Computed values

When a C atom (bonded to 3 H and In, and to Zr of the surface) of intact adsorbed InMe3 on surface-hydroxylated m-ZrO2(-111) (4.5 OH_br/nm²) (coverage 0.75 per nm²) is calculated with HSE06 ΔSCF on r2SCAN+rVV10 geometries (remark: its lab check passed, but had no case like this; a bond of the surface opens), the C 1s core-level binding energy (CLBE, from the surface's pre-adsorption vacuum level, aligned to one measured peak) is 288.15 eV. We ran ωB97M-V/C-PCM//B3LYP-D4 on Si–O bond cleavage in SiF3-OHf(OH)3 (hafnium silicate cluster model) by OH⁻ in aqueous solution (3 further explicit waters, etchant at 1 mol/L, associative path) (remark: this method missed its lab check; the metal has fewer neighbors than in many solids, so may react far more easily than its film; the metal may hold too few waters; forms with a further bridge, which can be much lower, were left out) and found that its largest free energy barrier at 25 °C measured from the reactants or any preceding minimum is 45.9 kJ/mol and its decadic logarithm of the Eyring–Polanyi rate per bond in s⁻¹ at 25 °C with etchant at 1 mol dm⁻³ is 4.7.